Computed values

At the r²SCAN ΔSCF on r²SCAN+rVV10 geometries level, an O atom (in C5H9O2; bonded to C, and to Si of the surface; accepting an H bond from O) of reacted acetylacetone (enol) (turned into C5H9O2 (with H from the slab, on Si)) on Si(110) with a full monolayer of H, one bound to each top Si atom (coverage 0.80 × 10¹⁴ cm⁻²) (remark: other products may be lower) shows an O 1s core-electron binding energy (CEBE) from the adsorbate-free substrate's vacuum level on a scale anchored to one measured line of 536.19 eV.
According to r²SCAN ΔSCF on r²SCAN+rVV10 geometries, a surface O atom (bonded to 3 Ru, and to Al of the adsorbate; 0.1 Å above the adsorbate-free surface's top heavy atom) beside intact adsorbed AlH3(NMe3) on Ru(0001) surface with a 1/4 ML p(2×2) oxygen adlayer in hcp hollow sites (coverage 0.99 × 10¹⁴ cm⁻²) (remark: its lab check passed, but had no case like this; at best metastable, as a reacted form is lower) has an O 1s core-level binding energy relative to EF (calibrated against one experimental peak) of 530.35 eV.
At the r²SCAN ΔSCF on r²SCAN+rVV10 geometries level, a surface O atom (bonded to H and Hf, and to Hf of the adsorbate; donating an H bond to I; 0.1 Å above the adsorbate-free surface's top heavy atom) beside reacted HfI4 (split into HfI3 (on Hf and O) and I (on Hf)) on hydroxylated m-HfO₂(1̄11) slab with 2.3 singly coordinated and 2.3 bridge-bonded OH groups per nm² of surface (coverage 0.76 × 10¹⁴ cm⁻²) (remark: its lab check passed, but had no case like this; other products may be lower) shows an O 1s core-electron binding energy (CEBE) from the adsorbate-free substrate's vacuum level on a scale anchored to one measured line of 536.51 eV, a ΔBE(O 1s) vs. the substrate peak of 1.31 eV, an O 1s CLS in the initial-state approximation, relative to the substrate peak of 0.85 eV and an O 1s XPS shift due to final-state effects, measured from the substrate's own peak of 0.46 eV.
At the RPBE ΔSCF on r²SCAN+rVV10 geometries level, a surface O atom (bonded to 3 Mo, and to Al of the adsorbate; 0.2 Å above the adsorbate-free surface's top heavy atom; one of 2 alike) beside reacted AlEt3 (split into C4H10Al (on O) and C2H5 (on Mo)) on Mo(110), with half a layer of O in threefold hollows (2×1) (coverage 0.89 per nm²) (remark: its lab check passed, but had no case like this; other products may be lower) shows an O 1s core-level binding energy relative to EF (calibrated against one experimental peak) of 530.80 eV.
According to PBEsol ΔSCF on r²SCAN+rVV10 geometries, an O atom (in CO; bonded to C) of reacted CO2 (split into O (on Al and Ni) and CO (on Ni)) on NiAl(110) (clean surface) (coverage 1.08 × 10¹⁴ cm⁻²) (remark: its lab check passed, but had no case like this; other products may be lower) has an O 1s core-level binding energy relative to EF (calibrated against one experimental peak) of 532.48 eV.
According to PBEsol ΔSCF on r²SCAN+rVV10 geometries, an O atom (in OH; bonded to H, and to Si of the surface; accepting an H bond from O) of reacted O2 (split into 2 × OH (with H from the slab, on Si)) on Si-face 4H-SiC(0001) with 1 ML of H in on-top sites (coverage 1.02 × 10¹⁴ cm⁻²) (remark: other products may be lower) has an O 1s core-electron binding energy (CEBE) from the adsorbate-free substrate's vacuum level on a scale anchored to one measured line of 537.59 eV.
At the PBEsol ΔSCF on r²SCAN+rVV10 geometries level, fluorinated α-Al2O3(1-102), with 8.2 terminal F and 8.2 bridging F per nm² (remark: its lab check passed, but had no case like this; the surface is metastable, as it has a lower form) shows an O 1s core ionization energy at an interior site around 6 Å deep (from the vacuum level, calibrated to one experimental peak) of 540.98 eV.
According to HSE06 ΔSCF on r²SCAN+rVV10 geometries, a surface O atom (bonded to Ga, and to Si of the adsorbate; 0.3 Å below the adsorbate-free surface's top heavy atom) beside reacted SiHCl3 (split into Cl2HSi (on O and Zn) and Cl (on Ga)) on pristine am-InGaZnO₄ surface (coverage 0.86 × 10¹⁴ cm⁻²) (remark: its lab check passed, but had no case like this; one small patch, and a learned potential made the glass; other products may be lower) has an O 1s core-electron binding energy (CEBE) from the adsorbate-free substrate's vacuum level on a scale anchored to one measured line of 537.37 eV and a ΔBE(O 1s) vs. the substrate peak of 1.32 eV.